- MoPt3 (space group R-3m): r2SCAN elastic constant C13 166.4 GPa, elastic constant C33 447.9 GPa, elastic constant C44 69.66 GPa, Poisson's ratio (Voigt–Reuss–Hill average) 0.361, polycrystalline longitudinal elastic wave velocity v_l 4.534 km s⁻¹, S-wave velocity of the polycrystalline material 2.117 km s⁻¹